Computed values

When anti-rutile dititanium nitride is calculated with DFT-PBEsol, the resistivity ρ at 300 K is 20 μΩ-cm.

When Th2Zr3B10 in P6/mmm is calculated with DFT-r2SCAN, the resistivity ρ at 300 K is 11 μΩ-cm.

We ran DFT-PBEsol on YBe2Al2 in I4/mmm, no. 139 and found that its resistivity ρ at 300 K is 10 μΩ-cm.

We ran DFT-r2SCAN on Ni2PdBe3 in P4/mmm, no. 123 and found that its resistivity ρ at 300 K is 7 μΩ-cm.

When CaLa3H8 in Pm-3m, no. 221 is calculated with DFT-PBEsol, the resistivity ρ at 300 K is 26 μΩ-cm.

We ran DFT-PBEsol on LaCoGe3 in I4mm and found that its resistivity ρ at 300 K is 26 μΩ-cm.

When L12 TiPt3 in Pm-3m, no. 221 is calculated with DFT-r2SCAN, the resistivity ρ at 300 K is 14 μΩ-cm.

We ran DFT-r2SCAN on CaAg5P in I4/mmm, no. 139 and found that its resistivity ρ at 300 K is 25 μΩ-cm.

When Ni5Be2H2 in I4/mmm is calculated with DFT-PBEsol, the resistivity ρ at 300 K is 6 μΩ-cm.

We ran DFT-PBEsol on CaMg2Au4 in I4/mmm, no. 139 and found that its resistivity ρ at 300 K is 10 μΩ-cm.

When CsTi2Bi2H in P4/mmm, no. 123 is calculated with DFT-PBEsol, the resistivity ρ at 300 K is 25 μΩ-cm.

When NiZnSb in F-43m, no. 216 is calculated with DFT-r2SCAN, the resistivity ρ at 300 K is 8 μΩ-cm.